CdHgZnS3 (P3m1, trigonal), at a (0001) biaxial strain of +2%, indices referred to the ordered structure's axes
functional: HSE06@PBE
computed maximum gap around the Fermi energy: 1.363 eV
computed energy separation between the highest filled and lowest empty states: 1.363 eV